Calculated properties

Compound	Space group	System	Functional	Result
BaV10O15	#64	barium 3d5/2 core state	r2SCAN+U	binding energy with respect to the top of the valence band 778.93 eV
rubidium iodate	#160	-	r²SCAN	largest linear electro-optic coefficient 8.16 pm/V; maximum n³r 48.4 pm/V; maximum n³r/ε with ε along the applied field 6.62 pm/V
shirokshinite (KNaMg2Si4O10F2)	-	T = 300 K	r²SCAN	phonon thermal conductivity along the a axis 12 W/m·K; κL along b 11 W/m·K; lattice thermal conductivity along [001] 1.3 W/m·K
Ag2MgSiTe4	#121	-	r2SCAN+rVV10 and r2SCAN	position of the strongest Raman peak 150 cm^-1; integrated intensity of the strongest Raman line as a percentage of the total 62; scattering efficiency of the strongest Raman line 8900 ×10⁻⁹ per cm per sr; Raman efficiency summed over all modes 14000 ×10⁻⁹ per cm per sr; average electronic contribution to the dielectric constant 7.99